transition-state theory on rev-vdW-DF2//r2SCAN+rVV10 (no better than guessing on published processes) gives the initial uptake of MoF6 with no inhibitor on bare Cu(100) versus amorphous Si$_3$N$_4$ with surface densities of 4.3 nm⁻² NH$_2$ and 4.3 nm⁻² NH (under 10 Pa of precursor) (remark: this method missed its lab check on sticking probabilities; first steps on ideal surfaces, not a film's selectivity; one patch of a glass that a learned potential made; the limits are for a further step that takes 1 s or no time; the slab has a lower form; this approach missed its lab check on selectivity; uptake on Cu(100) may be too high) a lower limit of log10 of the uptake rate on Cu(100) over that on Si3N4 (250 °C) of -10.1, a lower limit of log10 of the uptake rate on Cu(100) over that on Si3N4 (400 °C) of -10.0, a lower limit of log10 of the uptake rate on Cu(100) over that on Si3N4 (550 °C) of -9.9, a upper limit of log10 of the uptake rate on Cu(100) over that on Si3N4 (250 °C) of -2.0, a upper limit of log10 of the uptake rate on Cu(100) over that on Si3N4 (400 °C) of -1.1 and a upper limit of log10 of the uptake rate on Cu(100) over that on Si3N4 (550 °C) of -0.6.